{"compound": "TiW2CrN4", "space_group": "P-6m2", "method": "PET-OMat-S (machine-learned potential)", "average volume per atom [Å³ per atom]": 9.8}
{"compound": "Ni2CuAl", "space_group": "P4/mmm", "method": "hybrid DFT (HSE06)", "elastic modulus C13 [GPa]": 158.4, "elastic modulus C33 [GPa]": 212.4, "elastic modulus C44 [GPa]": 134.0, "νH": 0.304, "polycrystalline longitudinal sound velocity [km s⁻¹]": 6.051, "transverse wave speed cT in a polycrystalline solid [km s⁻¹]": 3.213}
{"compound": "SnMg₃Si₂O₈", "space_group": "C2/m, monoclinic", "system": "-2% biaxial strain in the (100) plane", "method": "DFT (r2SCAN)", "average volume per atom [Å³ per atom]": 11.9}
{"compound": "half-Heusler PtTiGe", "space_group": "F4̄3m, cubic", "system": "-0.75% uniaxial strain along [110]", "method": "DFT (PBEsol)", "average volume per atom [Å³ per atom]": 17.3}